DFT results

Zn4O3S (I-42m), holes by HSE06 with spin–orbit coupling => Seebeck coefficient at 900 K (doping 1e+18 per cm³) 825 μV/K, Seebeck coefficient at 900 K (doping 1e+19 per cm³) 627 μV/K, Seebeck coefficient at 900 K (doping 1e+20 per cm³) 429 μV/K, Seebeck coefficient at 900 K (doping 1e+21 per cm³) 235 μV/K
Rb₂KHoF₆ (Fm3̄m), hole-type charge carriers by r²SCAN with spin–orbit coupling (remark: The holes are so heavy that they may hop rather than move in bands, which the calculation assumes) => Seebeck coefficient at 900 K (doping 1e+18 per cm³) 922 μV/K, Seebeck coefficient at 900 K (doping 1e+19 per cm³) 724 μV/K, Seebeck coefficient at 900 K (doping 1e+20 per cm³) 525 μV/K, Seebeck coefficient at 900 K (doping 1e+21 per cm³) 326 μV/K
Mg₂OS (Pmmn), electrons as charge carriers by HSE06 with spin–orbit coupling => Seebeck coefficient at 900 K (doping 1e+18 per cm³) -595 μV/K, Seebeck coefficient at 900 K (doping 1e+19 per cm³) -398 μV/K, Seebeck coefficient at 900 K (doping 1e+20 per cm³) -210 μV/K, Seebeck coefficient at 900 K (doping 1e+21 per cm³) -79 μV/K
ordered ZrSb₀.₅P₀.₅ (P6₃/mmc), electrons as charge carriers by HSE06 with spin–orbit coupling => Seebeck coefficient at 900 K (doping 1e+18 per cm³) -22 μV/K, Seebeck coefficient at 900 K (doping 1e+19 per cm³) -22 μV/K, Seebeck coefficient at 900 K (doping 1e+20 per cm³) -25 μV/K, Seebeck coefficient at 900 K (doping 1e+21 per cm³) -37 μV/K
ullmannite-type BiIrTe, hole-type charge carriers by HSE06 with spin–orbit coupling => Seebeck coefficient at 900 K (doping 1e+18 per cm³) 350 μV/K, Seebeck coefficient at 900 K (doping 1e+19 per cm³) 458 μV/K, Seebeck coefficient at 900 K (doping 1e+20 per cm³) 276 μV/K, Seebeck coefficient at 900 K (doping 1e+21 per cm³) 108 μV/K
CdZn3Se4 (P-43m), electrons by r²SCAN with spin–orbit coupling => Seebeck coefficient at 900 K (doping 1e+18 per cm³) -372 μV/K, Seebeck coefficient at 900 K (doping 1e+19 per cm³) -187 μV/K, Seebeck coefficient at 900 K (doping 1e+20 per cm³) -64 μV/K
Ba₂CaWO₆ (C2/m), electrons as charge carriers by r²SCAN with spin–orbit coupling => Seebeck coefficient at 900 K (doping 1e+18 per cm³) -747 μV/K, Seebeck coefficient at 900 K (doping 1e+19 per cm³) -549 μV/K, Seebeck coefficient at 900 K (doping 1e+20 per cm³) -352 μV/K, Seebeck coefficient at 900 K (doping 1e+21 per cm³) -165 μV/K
AgCu₃In₄Te₈ (P1), electrons as charge carriers by r²SCAN with spin–orbit coupling (remark: The undoped crystal's own electrons and holes change the coefficient by 10 μV/K or more up to 10¹⁸ per cm³ at 600 K and up to 10¹⁸ at 900 K, and the second set's often at heavier doping and lower temperature too. Those values hang on the gap, and on giving electrons and holes the same relaxation time. r2SCAN usually makes a gap too narrow. HSE06 gives these bands a gap of 0.75 eV) => Seebeck coefficient at 900 K (doping 1e+18 per cm³) -166 μV/K, Seebeck coefficient at 900 K (doping 1e+19 per cm³) -180 μV/K, Seebeck coefficient at 900 K (doping 1e+20 per cm³) -140 μV/K